Computed values

## gaseous Au(PMe3), name: (trimethylphosphine)gold
ωB97M-V//ωB97X-D3(BJ) results
Au 6s share of the orbital emptied by vertical ionization: 59 %
P 3p share of the orbital emptied by vertical ionization: 14 %
P 3s share of the orbital emptied by vertical ionization: 9 %
Au 5d share of the orbital emptied by vertical ionization: 5 %
share of the orbital emptied by vertical ionization that lies outside the free atoms' occupied shells: 9 %
root-mean-square radius of the orbital emptied by vertical ionization: 2.1 Å